Relaxed structures from a DFT study of interstitial H near the interface of SiO2 on the polar faces of 4H-SiC (model 3)

They can include metastable forms and reference structures, such as a clean host or a free molecule. Learned potentials proposed many of the starting structures, and made any amorphous part.

A periodic cell (C91H9O62Si119, net moment 1 μB), relaxed in HSE06:
281
Lattice="11.0972 0 0 -0.4268 11.089 0 -0.2774 0.1456 26.3739" pbc="T T T"
C 4.112 4.494 0.607
C 3.267 7.485 0.588
C 8.025 0.791 0.681
C 5.021 1.528 0.71
C 10.12 3.015 0.74
C 7.125 3.766 0.686
C 1.141 5.221 0.747
C 5.501 9.65 0.681
C 0.031 0.057 0.757
C 1.948 2.185 0.756
C 9.288 5.97 0.8
C 6.306 6.709 0.763
C 0.322 8.174 0.793
C 8.504 8.982 0.822
C 2.405 10.417 0.833
Si 3.705 2.752 1.244
Si 9.764 1.266 1.285
Si 6.729 2.029 1.318
Si 0.717 3.5 1.347
Si 8.839 4.245 1.33
Si 5.838 4.983 1.31
Si 2.855 5.737 1.26
Si 5.008 7.943 1.297
Si 4.18 10.886 1.289
Si -0.113 6.458 1.376
Si 8.021 7.206 1.355
Si 2.019 8.663 1.366
Si 10.222 9.448 1.414
Si 7.168 10.185 1.373
Si 1.619 0.546 1.629
C 9.722 1.277 3.207
C 6.72 2.023 3.205
C 3.715 2.759 3.171
C 0.737 3.499 3.237
C 8.847 4.238 3.223
C 5.849 4.982 3.199
C 2.873 5.714 3.162
C 8.011 7.217 3.238
C 5.019 7.947 3.184
C 2.019 8.682 3.245
C 7.16 10.165 3.245
C 4.161 10.887 3.203
C -0.103 6.461 3.258
C 10.167 9.428 3.29
C 1.607 0.547 3.419
Si 6.292 0.298 3.85
Si 8.432 2.51 3.84
Si 5.429 3.258 3.821
Si 2.451 3.998 3.828
Si 7.567 5.476 3.84
Si 4.566 6.226 3.829
Si 6.72 8.434 3.848
Si 3.339 1.047 3.889
Si 0.303 1.795 3.911
Si 10.558 4.739 3.864
Si 1.617 6.949 3.869
Si 9.721 7.696 3.882
Si 3.733 9.158 3.859
Si 0.757 9.89 3.946
Si 8.871 10.654 3.877
H 3.311 7.433 4.662
C 6.296 0.294 5.743
C 8.432 2.512 5.738
C 5.437 3.254 5.721
C 2.456 3.999 5.734
C 7.573 5.475 5.736
C 4.586 6.212 5.742
C 6.717 8.429 5.743
C 3.324 1.046 5.774
C 0.314 1.789 5.789
C 10.566 4.739 5.757
C 1.6 6.95 5.776
C 9.713 7.696 5.772
C 3.735 9.178 5.767
C 0.754 9.903 5.82
C 8.863 10.648 5.767
Si 6.719 2.022 6.35
Si 1.606 0.555 6.406
Si 9.708 1.285 6.385
Si 3.736 2.774 6.37
Si 0.752 3.514 6.386
Si 8.859 4.242 6.357
Si 5.868 4.977 6.354
Si 2.88 5.714 6.387
Si -0.109 6.463 6.394
Si 8.002 7.2 6.368
Si 5.016 7.939 6.383
Si 2.031 8.675 6.421
Si 10.137 9.416 6.414
Si 7.151 10.149 6.371
Si 4.168 10.902 6.388
C 6.717 2.018 8.232
C 8.868 4.248 8.238
C 5.859 4.984 8.239
C 1.601 0.555 8.299
C 9.712 1.28 8.259
C 3.729 2.773 8.251
C 0.758 3.514 8.274
C 2.878 5.723 8.272
C -0.095 6.475 8.282
C 8.01 7.203 8.251
C 5.007 7.934 8.266
C 2.03 8.676 8.305
C 10.141 9.42 8.303
C 7.153 10.14 8.258
C 4.159 10.893 8.268
Si 7.153 3.752 8.834
Si 10.985 0.058 8.931
Si 8.005 0.781 8.861
Si 5 1.538 8.872
Si 2.037 2.284 8.919
Si 10.143 3.003 8.874
Si 4.149 4.488 8.89
Si 1.175 5.239 8.915
Si 9.294 5.979 8.881
Si 6.305 6.711 8.869
Si 3.302 7.439 8.925
Si 0.324 8.197 8.949
Si 8.439 8.915 8.921
Si 5.442 9.658 8.886
Si 2.453 10.404 8.92
C 7.999 0.769 10.73
C 7.158 3.755 10.695
C 6.314 6.716 10.743
C 10.978 0.067 10.839
C 4.989 1.536 10.753
C 2.041 2.291 10.826
C 10.145 2.993 10.75
C 4.14 4.49 10.78
C 1.171 5.244 10.812
C 9.314 5.984 10.764
C 3.294 7.434 10.832
C 8.451 8.905 10.832
C 5.438 9.651 10.768
C 2.45 10.408 10.812
C 0.332 8.212 10.866
Si 6.718 2.022 11.276
Si 8.877 4.247 11.304
Si 5.87 4.986 11.3
Si 1.601 0.562 11.436
Si 9.661 1.294 11.424
Si 0.734 3.518 11.409
Si 8.019 7.159 11.433
Si 5.019 7.919 11.387
Si 7.151 10.139 11.383
Si 4.168 10.893 11.389
Si 3.757 2.781 11.467
Si 2.867 5.704 11.475
Si -0.091 6.48 11.462
Si 2.046 8.7 11.492
Si 10.145 9.44 11.514
C 6.712 2.001 13.083
C 8.905 4.26 13.124
C 5.852 4.992 13.113
C 1.602 0.597 13.318
C 9.605 1.307 13.348
C 0.704 3.526 13.287
C 5.025 7.885 13.259
C 7.137 10.113 13.255
C 4.188 10.889 13.271
C 3.792 2.788 13.444
C 2.861 5.682 13.432
C -0.065 6.495 13.38
C 8.024 7.11 13.356
C 2.079 8.73 13.426
C 10.152 9.467 13.472
Si 6.323 0.338 13.765
Si 0.234 1.803 13.835
Si 8.278 2.661 13.847
Si 6.738 8.355 13.834
Si 3.357 1.03 13.913
Si 5.647 3.306 13.877
Si 10.509 4.768 13.883
Si 7.532 5.268 13.868
Si 4.63 6.143 13.856
Si 2.385 3.919 14.034
Si 1.647 7.004 14.033
Si 9.711 7.689 14.007
Si 3.855 9.166 13.957
Si 8.774 10.667 13.991
Si 0.804 10.002 14.063
C 7.159 3.735 15.089
O 6.452 0.561 15.379
O 0.085 1.877 15.445
O 3.417 0.849 15.534
O 10.203 4.841 15.513
O 4.854 5.937 15.466
H 9.691 7.66 15.489
O 6.708 8.252 15.457
O 4.232 9.144 15.586
O 8.456 10.681 15.623
O 2.045 3.641 15.664
O 1.768 7.207 15.669
O 1.009 10.255 15.706
H 7.163 3.729 16.174
Si 7.11 11.101 16.442
Si 1.008 2.657 16.509
Si 5.554 8.742 16.479
Si 2.391 0.178 16.587
Si 10.512 4.893 17.098
Si 4.709 6.046 17.061
Si 1.862 6.766 17.223
O 1.698 1.458 17.325
O 6.301 9.947 17.263
O 7.91 1.193 17.458
O 0.002 3.44 17.502
O 0.589 5.881 17.492
O 3.175 5.884 17.478
O 5.217 7.529 17.491
O 5.502 4.857 17.788
O 2.711 10.544 17.809
O 9.33 5.5 18.027
O 1.827 7.856 18.417
Si 7.604 1.66 18.951
O 7.037 3.17 18.991
Si 5.73 4.099 19.194
Si 9.627 6.281 19.445
O 10.516 7.652 19.428
Si 2.581 10.539 19.422
O 4.474 3.176 19.627
O 6.531 0.68 19.679
Si 0.916 8.223 19.718
O 8.996 1.592 19.774
O 1.162 9.833 19.834
O 3.833 9.625 19.914
O 8.177 6.703 19.995
O 3.065 0.945 20.058
O 6.002 5.217 20.323
O 10.402 5.189 20.371
O 5.873 7.867 20.506
Si 3.849 2.184 20.756
Si 6.777 6.558 20.776
Si 4.777 8.938 21.032
O 1.367 7.631 21.168
Si 6.281 0.602 21.289
Si 9.056 1.675 21.379
O 5.028 1.541 21.663
O 2.93 3.058 21.749
O 5.587 10.161 21.738
O 9.437 3.168 21.81
Si 10.356 4.486 21.822
O 10.117 0.641 22.008
O 7.603 1.238 21.97
O 3.815 8.138 22.041
O 2.795 5.705 22.093
Si 2.474 7.282 22.297
O 0.701 4.145 22.431
O 7.119 6.382 22.351
Si 2.3 4.259 22.619
O 9.633 5.522 22.805
O 8.762 9.628 23.278
Si 8.245 5.99 23.43
Si 9.5 11.058 23.456
O 2.029 7.599 23.859
O -0.129 11.05 24.126
O 2.704 4.191 24.201
O 8.661 7.272 24.299
Si 8.067 8.737 24.435
O 9.017 0.819 24.473
O 7.728 4.929 24.503
O 6.461 8.635 24.534
O 5.263 4.106 24.623
O 7.155 2.437 24.677
O 3.969 9.104 24.695
O 5.949 11.114 24.682
O 4.077 6.396 24.767
Si 3.909 4.814 25.113
Si 3.175 7.726 25.053
Si 7.586 0.995 25.203
Si 6.746 3.877 25.208
Si 5.387 9.68 25.203
Si 0.817 0.407 25.577
O 1.355 1.977 25.73
O 8.548 9.412 25.812
O 1.742 10.57 25.8
H 4.752 1.656 25.986
H 9.877 3.183 26.017
H 0.801 5.357 26.024
H 6.053 6.851 26.043
H 9.041 6.133 26.085
H 0.034 8.327 26.07

A periodic cell (C91H9O62Si119, net moment 1 μB), relaxed in HSE06:
281
Lattice="11.0972 0 0 -0.4268 11.089 0 -0.2774 0.1456 26.3739" pbc="T T T"
C 3.289 7.484 0.541
C 4.123 4.481 0.57
C 0.032 0.061 0.749
C 8.026 0.787 0.681
C 5.023 1.521 0.707
C 10.117 3.011 0.741
C 7.124 3.761 0.676
C 1.139 5.194 0.688
C 0.3 8.193 0.726
C 5.5 9.645 0.679
C 1.948 2.183 0.752
C 9.259 5.96 0.756
C 6.3 6.708 0.765
C 8.499 8.981 0.819
C 2.408 10.418 0.809
Si 3.707 2.75 1.23
Si 2.857 5.734 1.199
Si 9.765 1.264 1.285
Si 6.729 2.026 1.313
Si 0.717 3.493 1.34
Si 8.835 4.242 1.323
Si 5.836 4.978 1.298
Si -0.128 6.453 1.27
Si 8.016 7.203 1.348
Si 5.001 7.94 1.293
Si 2.017 8.652 1.301
Si 4.179 10.881 1.285
Si 10.218 9.452 1.399
Si 7.165 10.182 1.373
Si 1.623 0.538 1.621
C 2.93 5.676 3.124
C 9.725 1.275 3.207
C 6.722 2.021 3.203
C 3.718 2.756 3.164
C 0.743 3.503 3.234
C 8.848 4.236 3.218
C 5.855 4.977 3.192
C -0.157 6.444 3.183
Si 1.606 6.937 3.174
C 8.007 7.216 3.233
C 4.996 7.939 3.198
C 2.043 8.718 3.217
C 7.16 10.161 3.245
C 4.165 10.885 3.202
C 10.175 9.424 3.282
C 1.609 0.544 3.414
Si 6.296 0.298 3.849
Si 8.434 2.509 3.838
Si 5.43 3.255 3.818
Si 2.458 3.996 3.828
Si 7.57 5.474 3.835
Si 4.581 6.211 3.828
Si 6.713 8.43 3.848
Si 3.341 1.045 3.885
Si 0.307 1.795 3.908
Si 10.559 4.739 3.853
Si 9.721 7.695 3.871
Si 3.734 9.169 3.861
Si 0.764 9.886 3.947
Si 8.875 10.65 3.875
H 1.632 7.071 4.946
C 6.297 0.296 5.743
C 8.434 2.514 5.737
C 5.438 3.257 5.72
C 2.459 4.01 5.736
C 7.571 5.477 5.734
C 4.576 6.218 5.73
C 6.714 8.428 5.744
C 3.326 1.049 5.773
C 0.317 1.793 5.789
C 10.57 4.751 5.754
C 9.719 7.695 5.768
C 3.728 9.174 5.763
C 0.76 9.902 5.826
C 8.866 10.647 5.767
C 1.607 6.967 6.02
Si 5.861 4.984 6.35
Si 1.608 0.56 6.408
Si 9.71 1.287 6.385
Si 6.72 2.024 6.35
Si 3.739 2.777 6.371
Si 0.754 3.522 6.387
Si 8.859 4.247 6.356
Si 2.906 5.705 6.428
Si -0.131 6.463 6.443
Si 8.001 7.201 6.367
Si 5.006 7.938 6.375
Si 10.14 9.416 6.417
Si 7.152 10.149 6.372
Si 4.168 10.898 6.386
Si 2.046 8.713 6.487
C 6.718 2.021 8.233
C 8.869 4.251 8.24
C 5.859 4.987 8.239
C 1.603 0.56 8.304
C 9.714 1.282 8.26
C 3.731 2.775 8.255
C 0.758 3.519 8.278
C 2.89 5.718 8.306
C -0.108 6.476 8.319
C 8.009 7.205 8.253
C 5.004 7.935 8.265
C 10.142 9.421 8.308
C 7.153 10.141 8.26
C 4.159 10.895 8.27
C 2.037 8.698 8.353
Si 7.154 3.755 8.835
Si 10.986 0.062 8.935
Si 8.006 0.784 8.862
Si 5.002 1.539 8.874
Si 2.037 2.289 8.924
Si 10.143 3.006 8.877
Si 4.156 4.485 8.908
Si 1.176 5.24 8.932
Si 9.286 5.98 8.901
Si 6.304 6.715 8.87
Si 3.307 7.443 8.945
Si 8.439 8.917 8.924
Si 5.441 9.66 8.888
Si 2.458 10.42 8.945
Si 0.323 8.203 8.969
C 8 0.772 10.733
C 7.159 3.758 10.698
C 6.313 6.718 10.747
C 10.979 0.07 10.845
C 4.99 1.538 10.757
C 2.042 2.295 10.832
C 10.145 2.996 10.755
C 4.144 4.489 10.795
C 1.172 5.246 10.825
C 9.309 5.986 10.779
C 3.295 7.437 10.848
C 8.451 8.907 10.837
C 5.438 9.653 10.772
C 2.453 10.418 10.831
C 0.331 8.216 10.881
Si 6.719 2.024 11.279
Si 8.876 4.248 11.313
Si 5.873 4.988 11.308
Si 1.601 0.568 11.447
Si 9.662 1.297 11.428
Si 0.734 3.52 11.417
Si 8.017 7.162 11.443
Si 5.021 7.923 11.396
Si 7.151 10.142 11.387
Si 4.171 10.898 11.399
Si 3.759 2.781 11.476
Si 2.869 5.705 11.486
Si -0.093 6.483 11.473
Si 2.047 8.705 11.504
Si 10.143 9.444 11.522
C 6.713 2.004 13.087
C 8.906 4.261 13.132
C 5.855 4.995 13.12
C 1.601 0.601 13.326
C 0.705 3.527 13.294
C 5.027 7.889 13.267
C 7.138 10.116 13.26
C 4.19 10.892 13.28
C 9.605 1.31 13.352
C 2.862 5.684 13.441
C -0.065 6.497 13.389
C 8.024 7.113 13.365
C 2.08 8.733 13.436
C 3.793 2.789 13.452
C 10.151 9.47 13.478
Si 6.324 0.341 13.771
Si 0.233 1.806 13.842
Si 6.739 8.359 13.842
Si 3.358 1.032 13.92
Si 8.278 2.663 13.854
Si 5.648 3.309 13.883
Si 10.511 4.769 13.89
Si 7.534 5.27 13.877
Si 4.632 6.146 13.863
Si 2.385 3.92 14.042
Si 1.648 7.006 14.04
Si 9.711 7.692 14.015
Si 3.856 9.169 13.966
Si 8.774 10.67 13.995
Si 0.803 10.004 14.069
C 7.16 3.735 15.097
O 6.454 0.565 15.384
O 3.416 0.85 15.541
O 0.081 1.878 15.453
O 10.207 4.841 15.519
O 4.857 5.944 15.471
H 9.691 7.665 15.497
O 6.71 8.259 15.466
O 4.234 9.147 15.594
O 8.457 10.682 15.628
O 2.043 3.64 15.672
O 1.766 7.206 15.676
O 1.004 10.257 15.712
H 7.162 3.729 16.181
Si 7.112 11.105 16.447
Si 1.006 2.656 16.516
Si 5.555 8.747 16.487
Si 2.389 0.178 16.591
Si 10.514 4.893 17.103
Si 4.713 6.051 17.066
Si 1.864 6.764 17.229
O 1.696 1.457 17.331
O 6.303 9.954 17.27
O 7.914 1.199 17.458
O -0.002 3.438 17.509
O 0.595 5.874 17.503
O 3.18 5.887 17.484
O 5.22 7.534 17.498
O 5.509 4.86 17.787
O 2.712 10.54 17.806
O 9.328 5.506 18.023
O 1.827 7.858 18.416
Si 7.608 1.666 18.951
O 7.045 3.177 18.992
Si 5.735 4.101 19.192
Si 9.628 6.283 19.442
O 10.514 7.657 19.424
Si 2.583 10.537 19.418
O 4.48 3.173 19.618
O 6.534 0.686 19.677
Si 0.914 8.226 19.715
O 9.001 1.596 19.772
O 1.163 9.835 19.834
O 3.838 9.625 19.907
O 3.07 0.943 20.049
O 8.179 6.7 19.995
O 5.999 5.22 20.322
O 10.407 5.187 20.36
O 5.882 7.872 20.499
Si 3.853 2.182 20.746
Si 6.778 6.559 20.773
Si 4.783 8.94 21.023
O 1.364 7.631 21.163
Si 6.283 0.605 21.286
Si 9.057 1.68 21.378
O 5.028 1.543 21.659
O 2.924 3.054 21.729
O 5.589 10.163 21.733
O 9.437 3.172 21.809
Si 10.358 4.489 21.813
O 10.116 0.642 22.003
O 7.604 1.242 21.968
O 3.82 8.132 22.025
O 2.798 5.701 22.067
O 7.116 6.383 22.349
Si 2.479 7.277 22.28
O 0.703 4.148 22.423
Si 2.303 4.257 22.6
O 9.637 5.534 22.788
O 8.764 9.628 23.274
Si 8.249 5.991 23.42
Si 9.503 11.058 23.45
O 2.043 7.59 23.843
O -0.126 11.055 24.116
O 2.717 4.187 24.177
O 8.663 7.273 24.291
Si 8.066 8.737 24.429
O 9.024 0.815 24.474
O 7.745 4.919 24.489
O 6.461 8.629 24.528
O 5.283 4.098 24.588
O 7.168 2.43 24.673
O 4.102 6.387 24.731
O 3.978 9.111 24.666
O 5.957 11.111 24.681
Si 3.204 7.721 25.022
Si 3.929 4.805 25.081
Si 7.594 0.99 25.203
Si 6.756 3.871 25.195
Si 5.39 9.678 25.197
Si 0.817 0.424 25.565
O 1.339 1.998 25.723
O 8.536 9.416 25.808
O 1.757 10.61 25.774
H 4.756 1.648 25.983
H 9.877 3.179 26.018
H 0.809 5.264 25.967
H 8.95 6.104 26.042
H 6.044 6.856 26.044
H -0.013 8.399 26.005

A periodic cell (C91H9O62Si119, charge -1), relaxed in HSE06:
281
Lattice="11.0972 0 0 -0.4268 11.089 0 -0.2774 0.1456 26.3739" pbc="T T T"
C 4.116 4.495 0.604
C 3.268 7.487 0.588
C 8.028 0.791 0.682
C 5.025 1.527 0.709
C 1.951 2.189 0.746
C 10.124 3.016 0.74
C 7.13 3.767 0.684
C 1.148 5.223 0.746
C 5.504 9.647 0.686
C 0.032 0.059 0.75
C 9.29 5.97 0.793
C 6.302 6.711 0.76
C 0.327 8.177 0.792
C 8.507 8.983 0.817
C 2.406 10.416 0.832
Si 3.708 2.752 1.244
Si 9.768 1.268 1.292
Si 6.732 2.029 1.323
Si 0.721 3.502 1.349
Si 8.845 4.247 1.335
Si 5.842 4.984 1.311
Si 2.86 5.74 1.268
Si 8.019 7.206 1.349
Si 5.004 7.942 1.312
Si 4.181 10.886 1.295
Si -0.111 6.46 1.375
Si 2.022 8.663 1.379
Si 10.225 9.449 1.416
Si 7.172 10.184 1.381
Si 1.623 0.552 1.622
C 9.726 1.277 3.206
C 6.725 2.022 3.205
C 3.72 2.764 3.165
C 0.743 3.505 3.234
C 8.852 4.239 3.222
C 5.854 4.98 3.195
C 2.885 5.729 3.167
C -0.102 6.463 3.248
C 8.004 7.217 3.221
C 5.001 7.943 3.201
C 7.163 10.163 3.245
C 4.164 10.887 3.203
C 2.034 8.669 3.256
C 10.173 9.429 3.282
C 1.612 0.555 3.403
Si 8.438 2.511 3.846
Si 5.433 3.257 3.823
Si 2.456 4.004 3.831
Si 7.572 5.477 3.841
Si 4.578 6.216 3.834
Si 6.297 0.296 3.855
Si 3.341 1.05 3.889
Si 0.309 1.799 3.912
Si 10.564 4.746 3.879
Si 1.611 6.941 3.867
Si 9.713 7.696 3.876
Si 6.716 8.432 3.853
Si 3.732 9.168 3.879
Si 0.766 9.898 3.942
Si 8.88 10.651 3.892
C 6.298 0.291 5.744
C 8.438 2.513 5.739
C 5.442 3.255 5.719
C 2.464 3.996 5.731
C 7.573 5.472 5.733
C 4.59 6.213 5.728
C 1.639 6.924 5.731
C 9.677 7.687 5.738
C 6.708 8.428 5.743
C 3.333 1.049 5.771
C 0.318 1.799 5.787
C 10.576 4.762 5.762
C 3.716 9.168 5.764
C 0.769 9.949 5.787
C 8.879 10.636 5.774
Si 6.724 2.02 6.348
Si 5.866 4.983 6.347
Si 1.611 0.564 6.398
Si 9.714 1.274 6.381
Si 3.742 2.773 6.367
Si 0.75 3.53 6.383
Si 8.874 4.251 6.354
Si 2.89 5.718 6.368
Si -0.08 6.54 6.42
Si 7.998 7.2 6.36
Si 4.997 7.942 6.369
Si 1.965 8.651 6.438
Si 10.194 9.367 6.439
Si 7.165 10.146 6.368
Si 4.163 10.882 6.381
H 0.328 8.176 7.051
C 6.72 2.018 8.23
C 3.734 2.772 8.249
C 8.866 4.244 8.237
C 5.862 4.983 8.234
C 8.016 7.202 8.249
C 1.605 0.552 8.298
C 9.715 1.286 8.258
C 0.765 3.505 8.274
C 2.882 5.723 8.264
C -0.101 6.423 8.314
C 5.015 7.929 8.259
C 2.078 8.685 8.331
C 10.114 9.45 8.333
C 7.149 10.14 8.257
C 4.164 10.896 8.264
Si 7.156 3.75 8.827
Si 10.983 0.063 8.933
Si 8.009 0.78 8.854
Si 5.004 1.535 8.864
Si 2.04 2.277 8.913
Si 10.146 3.006 8.867
Si 4.151 4.49 8.881
Si 1.179 5.228 8.917
Si 9.297 5.97 8.883
Si 6.312 6.713 8.859
Si 3.314 7.439 8.925
Si 0.329 8.192 8.859
Si 8.437 8.92 8.921
Si 5.441 9.657 8.877
Si 2.464 10.403 8.92
C 8.003 0.768 10.729
C 10.148 2.994 10.75
C 7.161 3.754 10.693
C 6.316 6.715 10.74
C -0.114 0.072 10.845
C 4.994 1.535 10.75
C 2.045 2.29 10.825
C 4.145 4.488 10.777
C 1.18 5.24 10.816
C 9.312 5.983 10.768
C 3.3 7.429 10.836
C 0.336 8.212 10.844
C 8.45 8.902 10.836
C 5.44 9.65 10.766
C 2.454 10.412 10.816
Si 6.722 2.021 11.269
Si 8.88 4.249 11.3
Si 5.874 4.986 11.292
Si 1.606 0.562 11.434
Si 9.666 1.295 11.419
Si 0.739 3.518 11.404
Si -0.084 6.49 11.443
Si 8.021 7.158 11.43
Si 5.022 7.918 11.381
Si 7.153 10.137 11.378
Si 4.17 10.892 11.384
Si 3.761 2.779 11.459
Si 2.872 5.702 11.47
Si 2.039 8.695 11.474
Si 10.156 9.432 11.495
C 6.716 2.001 13.08
C 8.909 4.258 13.124
C 5.856 4.992 13.109
C 1.607 0.597 13.32
C 9.608 1.308 13.348
C 0.709 3.524 13.288
C 5.03 7.885 13.258
C 7.14 10.114 13.255
C 4.192 10.888 13.271
C 3.797 2.787 13.443
C 2.865 5.681 13.434
C -0.061 6.494 13.373
C 8.027 7.109 13.358
C 2.083 8.728 13.423
C 10.156 9.466 13.468
Si 6.326 0.338 13.761
Si 0.237 1.802 13.831
Si 8.281 2.66 13.843
Si 4.634 6.143 13.849
Si 6.743 8.355 13.829
Si 3.361 1.03 13.909
Si 5.65 3.306 13.871
Si 10.515 4.77 13.874
Si 7.536 5.269 13.864
Si 2.389 3.919 14.029
Si 1.648 7.003 14.024
Si 9.716 7.689 13.999
Si 3.856 9.165 13.95
Si 8.78 10.665 13.983
Si 0.807 9.998 14.055
C 7.162 3.734 15.087
O 6.454 0.563 15.378
O 0.087 1.874 15.445
O 3.422 0.851 15.535
O 10.218 4.844 15.512
O 4.859 5.942 15.463
H 9.698 7.659 15.483
O 6.713 8.256 15.457
O 4.233 9.142 15.586
O 8.461 10.68 15.621
O 2.05 3.64 15.665
O 1.763 7.2 15.668
O 1.013 10.252 15.706
H 7.164 3.728 16.171
Si 7.114 11.1 16.434
Si 1.012 2.654 16.503
Si 5.557 8.745 16.473
Si 2.394 0.177 16.579
Si 10.523 4.891 17.093
Si 4.715 6.051 17.054
Si 1.865 6.765 17.218
O 1.7 1.455 17.324
O 6.304 9.949 17.262
O 7.915 1.189 17.458
O 0.007 3.437 17.501
O 0.6 5.873 17.51
O 3.183 5.891 17.482
O 5.226 7.532 17.491
O 5.505 4.86 17.785
O 2.715 10.545 17.806
O 9.337 5.499 18.023
O 1.829 7.858 18.413
Si 7.608 1.66 18.947
O 7.041 3.171 18.988
Si 5.734 4.1 19.186
Si 9.634 6.278 19.44
O 10.519 7.653 19.43
Si 2.585 10.539 19.415
O 4.479 3.175 19.621
O 6.532 0.684 19.677
Si 0.922 8.223 19.715
O 8.998 1.595 19.774
O 1.166 9.833 19.834
O 3.838 9.626 19.911
O 8.183 6.697 19.993
O 3.068 0.945 20.055
O 6.004 5.217 20.319
O 10.41 5.186 20.366
O 5.881 7.867 20.508
Si 3.852 2.185 20.751
Si 6.783 6.555 20.774
Si 4.782 8.938 21.029
O 1.372 7.633 21.166
Si 6.282 0.605 21.287
Si 9.058 1.678 21.381
O 5.027 1.542 21.66
O 2.932 3.062 21.739
O 5.592 10.163 21.732
O 9.442 3.17 21.81
Si 10.362 4.488 21.82
O 10.114 0.639 22.007
O 7.602 1.247 21.966
O 3.82 8.138 22.036
O 2.797 5.708 22.09
O 7.123 6.371 22.348
Si 2.478 7.285 22.299
O 0.707 4.146 22.429
Si 2.307 4.261 22.619
O 9.641 5.532 22.795
O 8.757 9.628 23.274
Si 8.25 5.985 23.429
Si 9.497 11.057 23.459
O 2.029 7.607 23.856
O -0.131 11.049 24.123
O 2.716 4.187 24.196
O 8.657 7.272 24.293
Si 8.061 8.737 24.433
O 9.01 0.825 24.464
O 7.749 4.909 24.491
O 6.456 8.63 24.528
O 5.276 4.128 24.616
O 7.137 2.429 24.676
O 3.97 9.105 24.692
O 5.953 11.106 24.683
O 4.069 6.4 24.759
Si 3.915 4.819 25.116
Si 3.172 7.731 25.061
Si 7.584 0.993 25.209
Si 6.752 3.875 25.211
Si 5.387 9.675 25.212
Si 0.818 0.407 25.577
O 1.357 1.978 25.717
O 8.541 9.418 25.804
O 1.742 10.568 25.796
H 4.756 1.653 25.985
H 9.881 3.183 26.017
H 0.814 5.358 26.023
H 6.035 6.857 26.04
H 9.045 6.126 26.079
H 0.048 8.335 26.07
